1. ordered Cd0.2Zn0.8S0.2Se0.8 (space group No. 119): GAM volume 25.2 Å³/atom
2. Ce2HfO6 (space group No. 164), -2% uniaxial strain along [0001]: LDA volume 11.9 Å³/atom
3. MgHgZn2Te4 (space group Aem2): r²SCAN volume 31.4 Å³/atom
4. TiPtO4 (space group No. 44): SevenNet-l3i5 (machine-learned potential) volume 11.1 Å³/atom
5. Zn3SiS2F6 (space group No. 164): SevenNet-l3i5+D3(BJ) (machine-learned potential) volume 16.6 Å³/atom
6. MgRh4ZnGa2 (space group P4/mmm), P4/mmm order with 100% unlike pairs: r²SCAN volume 13.6 Å³/atom
7. ordered In0.5Ga0.5P (space group No. 156), -3% biaxial strain in the (0001) plane: PBEsol volume 21.7 Å³/atom
8. CrNb4 (space group I4/m): MACE-MPA-0 (machine-learned potential) volume 16.8 Å³/atom